monoclinic Y2Fe2Si2B (C2/m); r²SCAN; avg. Bader vol. (Y) 14.9 Å³; avg. Bader vol. (Fe) 14.7 Å³; avg. Bader vol. (Si) 19.7 Å³; avg. Bader vol. (B) 13.5 Å³